Simulation summary

LiIrGaAl (space group F-43m) | r²SCAN | E_form -0.66 eV/atom
AuBi (space group Cmcm) | a learned potential, on a structure that the potential relaxed and DFT didn't | V_MLIP (MLIP-relaxed geometry, not DFT-relaxed) 23.43 Å³ per atom | ΔE_f with both energy and relaxation from an ML potential instead of DFT 0.042 eV/atom | ΔE_MLIP vs. competing phases (MLIP-relaxed, not DFT-relaxed) 42 meV/atom
aluminum selenide (space group Imm2) | r²SCAN | density ρ 3.81 g/cm3 | E_compound − E_competing phases -40 meV/atom | atomization energy per atom 3.95 eV/atom; vs measured: Al2Se3 (phase not stated): cohesive energy = 3.93 eV per atom (heats of formation); Al2Se3 (α): density = 3.91 g/cm³
copper aluminum oxide (111) (space group P41212) | r²SCAN (remark: perhaps lowered by a distortion) | E_surf 1.24 J/m²
Be2AlSbTe2 (space group Cc), (101) surface | r2SCAN+rVV10 | E_surf 0.66 J/m²
Rb3BAs2 (space group Immm), (001) surface, slab: large | the study of adsorption in HSE06 (starting from r2SCAN+rVV10's structures) | E_ads(H) from HSE06 0.56 eV
magnesium gallate (space group R-3) | HSE06 | magnetic moment per atom 0.00 μ_B/atom
Ba13LaAcSn13O42 (space group P1) | B3LYP | theoretical energy gap 3.08 eV
HfTaB2C (space group R-3m) | r²SCAN | shear elastic modulus 234 GPa | E-modulus 552 GPa
NiCu2Sn3 (21-30) (space group P63/mmc), slab: large | RPBE | E_ad of H using RPBE -0.16 eV | E_ad of S using RPBE -0.83 eV | RPBE adsorption energy of H relative to that of S 0.67 eV
SbAsTe3 (space group R3m) | HSE06 | theoretical direct band gap 0.37 eV
Ca5Ag12CdTe12 (space group P-1) | HSEsol | magnetic moment per atom 0.00 μ_B/atom
Hf3TaC3N (space group Pm-3m) | r²SCAN | density ρ 13.42 g/cm3 | atomization energy per atom 8.08 eV/atom | density of states at the Fermi energy 0.23 per eV per atom
SrRhGe3 (102) (space group P4/nmm) | r²SCAN | E_vac − E_F 4.03 eV
Tm3Sc2Ru2 (space group C2/c) | r²SCAN | atomic volume 23.0 Å³ per atom
Ni18SiSb17 (space group P-62m) | r²SCAN | atomic volume 16.9 Å³ per atom